DFT results

MgHfO3 [R3c]
functional: HSEsol
theoretical band-gap energy: 6.72 eV

B2 MgTl, -0.75% biaxial strain in the (001) plane
functional: AM05+SOC
DOS near EF (about ±0.2 eV): 0.368 states/eV per atom
mean Fermi velocity ⟨vF⟩: 12.22 10⁵ m/s